First-principles data

r²SCAN+rVV10 predicts that H2S adsorbed on the clean m-HfO2(-111) surface (molecular adsorption, coverage 0.76 nm⁻²) (remark: at best metastable, as a reacted form is lower in r2SCAN+rVV10) has a Bader charge on the adsorbate (net, positive for electron loss) of 0.03 e and an adsorbate-induced shift of the vacuum level of -0.13 eV. LAK on r²SCAN geometries gives an O atom (bonded to 3 In and 1 Zn at 2.07 to 2.31 Å) in amorphous In-Ga-Zn oxide (In:Ga:Zn = 3:1:2) (defect-free, quenched sample 2) (remark: such values missed their lab check; a learned potential made the glass; the sign means little, as η is near 1) a C_Q(¹⁷O) of -2.45 MHz. optB88-vdW//rev-vdW-DF2 gives CH3N(C)CH2 adsorbed on Rh(111) (remark: the same calculation in rev-vdW-DF2 missed its lab check) a formation energy (gas-phase references: CH4, NH3, H2) of 2.86 eV. a collision-limit estimate on ωB97M-V//PBE0-D3(BJ) predicts that the gas-phase reaction TiCl → Ti + Cl (remark: not checked against measurements; a ground state's spin is unsure) has a common logarithm of an upper bound on the high-pressure-limit rate constant in s⁻¹ at 200 °C of -31.9, a common logarithm of an upper bound on the high-pressure-limit rate constant in s⁻¹ at 300 °C of -23.8 and a common logarithm of an upper bound on the high-pressure-limit rate constant in s⁻¹ at 400 °C of -18.0. DFT-r2SCAN predicts that O at an interstitial site in low-density amorphous InGaZnO4, ρ = 5.24 g cm⁻³ (at a site where it rests at charge 0 as a peroxide ion, with O bonded to Ga at 1.93 Å, In at 2.28 Å, and O bonded to Zn at 1.96 Å, In at 2.22 Å, Fermi level at the conduction band minimum, against ½O2) (remark: a learned potential made the glass; not checked against measurements, and a related check on crystals missed; a single hole may be bound too weakly; one site in one model; a lower form of another sort isn't counted) has an E_form, charge state -1 of 0.37 eV. DFT-HSE06 predicts that H_i in a-In-Ga-O (In:Ga = 1:2) (mean over samples, Fermi level at the conduction band minimum, against ½H2) (remark: a learned potential made the glass; the activation energy is too high, to judge by measurements) has an E_form,min + E_mig (long-range), charge +1 of 0.56 eV. HSE06-D3(BJ)//r²SCAN+rVV10 gives the reaction N-H* + Ru(EtCp)(dmpd) → N-Ru(EtCp)* + Hdmpd (Ru(EtCp)(dmpd) = (2,4-dimethylpentadienyl)(ethylcyclopentadienyl)ruthenium) at a full inhibitor layer of acetic acid (bound by AcOH + NH2* → C2H3O2* + NH3; 4.3 per nm²), less one molecule per cell, on amorphous Si3N4 with 4.3 NH2 and 4.3 NH per nm² (1.16 nm² cell) (remark: not checked against measurements; its edge-sharing tetrahedra may be unusually reactive; one patch of a glass that a learned potential made; the slab has a lower form) a ΔEr for forming the adsorbed products from the non-interacting reactants of 1.20 eV and a ΔE_rxn (separated reactants → separated products) of 1.78 eV. optB88-vdW//rev-vdW-DF2 predicts that an adlayer of PF3 on Si-terminated IrSi(011) (axes b < a < c) (slab area 1.57 × 10⁻¹⁴ cm² per cell) (remark: not checked against measurements; the surface itself rearranges; at best metastable in rev-vdW-DF2; a forced packing, past saturation) has an average chemisorption or physisorption energy per adsorbate at 6.4 per nm², negative if bound of -0.64 eV. harmonic transition-state theory on r²SCAN+rVV10//rev-vdW-DF2 gives the conversion of SiH4* and Cl* into SiH3* and HCl* over the silicon-terminated (10-11) facet of hexagonal MoSi2 (remark: the same calculation in rev-vdW-DF2 missed its lab check on barriers) a base-10 logarithm of the per-site forward rate constant in s⁻¹ at 200 °C and unit coverages of -6.4, a base-10 logarithm of the per-site forward rate constant in s⁻¹ at 300 °C and unit coverages of -3.2, a base-10 logarithm of the per-site forward rate constant in s⁻¹ at 400 °C and unit coverages of -1.0 and a log₁₀(k_−1/s⁻¹), reverse step, per site with θ = 1 for each reacting adsorbate, T = 300 °C of 1.4. rev-vdW-DF2 gives W(CO)6 adsorbate on a clean TiSi2(001) substrate (C54 phase) (molecular adsorption, coverage 0.64 nm⁻²) (remark: the thin slab distorts; the surface is metastable, as it has a lower form; at best metastable, as a reacted form is lower in r2SCAN+rVV10) a minimum O-Ti distance between adsorbate O and surface Ti of 1.90 angstrom. DFT-r2SCAN gives O incorporated on the N sublattice complexed with O incorporated on the N sublattice in wurtzite AlN (defect charge of 0) (remark: such values missed their lab check, which had only other elements) an Al 2p binding energy shift relative to defect-free bulk in the initial-state approximation (single atom 1.9 Å from the defect centre) of -0.08 eV, an Al 2p binding energy shift relative to defect-free bulk in the initial-state approximation (single atom 2.0 Å from the defect centre) of 0.43 eV, an Al 2p binding energy shift relative to defect-free bulk in the initial-state approximation (single atom 2.1 Å from the defect centre) of 0.43 eV, an Al 2p binding energy shift relative to defect-free bulk in the initial-state approximation (single atom 2.6 Å from the defect centre) of 0.35 eV, an Al 2p binding energy shift relative to defect-free bulk in the initial-state approximation (single atom 2.7 Å from the defect centre) of 0.25 eV and an initial-state Al 2p BE shift vs. pristine bulk (one atom at 3.0 Å from the defect center, lower-valued of 2 distinct environments there) of 0.03 eV. transition-state theory on optB88-vdW//r²SCAN+rVV10 gives tricarbonyl(trimethylenemethane)ruthenium adsorbed on a full inhibitor layer of butylphosphonic acid (bound by BuPO3H2 → PC4H10O3* + ½ H2; 5.7 per nm²) on Ru (0001), bare (1.57 nm² of surface per supercell) (remark: not checked against measurements; the reference layer relaxed to a lower form; with estimated vibrations) a lg(k_des/s⁻¹), molecular desorption, T = 150 °C of 11.3 and a lg(k_des/s⁻¹), molecular desorption, T = 250 °C of 12.5. DFT-r2SCAN predicts that S on Sb's site at the intrinsic stacking fault on (111) in GaSb in F-43m (charge +1) (remark: not checked against measurements) has a dopant segregation energy at the site closest to the fault plane, taken from the side of the polar fault with the lower dopant energy, negative values meaning segregation is favored of -0.006 eV. r²SCAN on HSE06 geometries predicts that a Hf monovacancy complexed with an O monovacancy in hafnium zirconium oxide HfZrO4 in Pc (polar orthorhombic phase, Hf and Zr in alternate (001) planes, charge -3, spin 1/2, on the O site with 2 Hf and 1 Zr at a mean 2.11 Å, about C1 symmetry, nucleus: O with 2 Hf at 2.10 to 2.32 Å and 2 Zr at 2.14 to 2.25 Å, 2.25 Å from the atom with the most spin) has a nuclear quadrupole coupling constant of ¹⁷O of -1.25 MHz and a local spin population from Voronoi analysis of 0.076 electrons. binary-encounter-Bethe (BEB) theory on Hartree-Fock orbitals with an ωB97M-V threshold predicts that gaseous GaMe2(OH2) (name: aquadimethylgallium) (remark: not checked against measurements) has a total electron-impact ionization cross section at 50 eV of 11.5 Å², a total electron-impact ionization cross section at 70 eV of 12.0 Å², a total electron-impact ionization cross section at 100 eV of 11.7 Å², a total electron-impact ionization cross section at 200 eV of 9.38 Å², a total electron-impact ionization cross section at 500 eV of 5.68 Å² and a total electron-impact ionization cross section at 1000 eV of 3.53 Å². B2GP-PLYP-D3(BJ)//ωB97X-D3(BJ) gives the gas-phase DEA reaction CF3OCHF2 + e⁻ → CHF2OCF2⁻ + F (parent molecule: difluoromethyl trifluoromethyl ether) (remark: not checked against measurements) a 0 K thermochemical threshold energy of 3.30 eV.